HfTaV₂Ge₂ (No. 99) was studied in PBEsol, where its V/N equals 15.4 Å^3/atom.

Within PBEsol, WNi₂ (No. 63) is found to have a V/N of 12.0 Å^3/atom.

ordered Sr₀.₅Ca₀.₅Sb₂ (No. 2) was studied in optB88-vdW, where its V/N equals 31.3 Å^3/atom.

Within PET-OMat-S (machine-learned potential), MoNiGa (No. 74) is found to have a V/N of 13.3 Å^3/atom.

Within LDA, ordered Sr₀.₅Ca₀.₅AuZn (No. 164) is found to have a V/N of 21.7 Å^3/atom.

Within PBEsol, CdMg₂S₂Se (No. 44) is found to have a V/N of 24.3 Å^3/atom.

Within r²SCAN, MgZn2S2Te (Imm2) (-0.8% uniaxial strain along [100]) is found to have a V/N of 23.4 Å^3/atom.

Within EAM (force field), MoPd₂ (No. 63) is found to have a V/N of 15.9 Å^3/atom.